transition-state theory on r²SCAN+rVV10 gives the ligand transfer F* + PCl3 → Cl* + PFCl2, which hands Cl to a top Si atom (originally bonded to 3 O and 1 F) on low-cristobalite SiO2(101) with 4.9 F per nm² (surface area of 1.63 nm² per cell) (remark: this method missed its lab check on barriers) a log10 of the pseudo-first-order rate constant in s⁻¹ per free site, from the gas at 1 Torr and 150 °C of -21.4, a log10 of the pseudo-first-order rate constant in s⁻¹ per free site, from the gas at 1 Torr and 250 °C of -17.1, a log10 of the pseudo-first-order rate constant in s⁻¹ per free site, from the gas at 1 Torr and 350 °C of -14.1, a lg(k/s⁻¹) at 150 °C, reactant already adsorbed of -13.8, a lg(k/s⁻¹) at 250 °C, reactant already adsorbed of -8.9 and a lg(k/s⁻¹) at 350 °C, reactant already adsorbed of -5.6.